First-principles data

scalar-relativistic r2SCAN run on an isolated pair of neutral Ar and Os atoms, lowest electronic state found, the interaction energy over the bare nuclei's repulsion (remark: not checked against measurements; lacks spin-orbit coupling, which matters here) finished: screening function (1 Å apart) = 0.00710, screening function (1.1 Å apart) = 0.00495, screening function (1.2 Å apart) = 0.00349, screening function (1.3 Å apart) = 0.00247, screening function (1.4 Å apart) = 0.00175, screening function (1.5 Å apart) = 0.00125